DFT results

r2SCAN+rVV10 predicts that Co3AuSn2 [P-3m1] (remark: doubtful: it includes the strain energy of another functional's geometry) has a ΔEf of 0.17 eV/atom.

rev-vdW-DF2 gives Sn6Te4S5 [P1] a ΔEf of -0.35 eV/atom.

PBEsol gives Sr2BiF2 [I4/mmm] a ΔEf of -2.73 eV/atom.

LDA gives ordered In0.875Ga0.125Se0.625S0.375 [P3m1] (remark: doubtful: it includes the strain energy of another functional's geometry) a ΔEf of -0.54 eV/atom.

PBEsol predicts that Sn2Ge8SeS5Te4 [Amm2] has a ΔEf of -0.19 eV/atom.

r2SCAN+D3(BJ) gives MoReSn2S8 [P-6m2] a ΔEf of -0.43 eV/atom.

MACE-MPA-0 (machine-learned potential) predicts that Lu5ScZn5Si [Cmm2] has a ΔEf of -0.40 eV/atom.

TM predicts that Ti4GaSn [P-6m2] (remark: doubtful: it includes the strain energy of another functional's geometry) has a ΔEf of -0.46 eV/atom.

r²SCAN predicts that Ag2CdSiS4 [Pmn21] has a ΔEf of -0.60 eV/atom.

r2SCAN+D4 gives La3LuO6 [Cm] a ΔEf of -3.74 eV/atom.

N12 gives LaRu2Sb2 [I4/mmm] (remark: doubtful: it includes the strain energy of another functional's geometry) a ΔEf of -0.63 eV/atom.

PET-OMAD-S (machine-learned potential) gives BaSr8As6 [R-3] a ΔEf of -1.11 eV/atom.

N12 predicts that Zr6SnGeSi2 [Amm2] has a ΔEf of -0.96 eV/atom.

PET-MAD-S 1.6+D3(BJ) (machine-learned potential) predicts that a 2D slab of ordered Hf0.75Ti0.25S0.75Se1.25 [Pm] (1 ML) has a ΔEf of -1.52 eV/atom.

r2SCAN+D3(BJ) predicts that a 2D slab of At2Br [C2] (1 ML) has a ΔEf of -0.33 eV/atom.

SOGGA predicts that BaMg5Al2 [Immm] has a ΔEf of -0.06 eV/atom.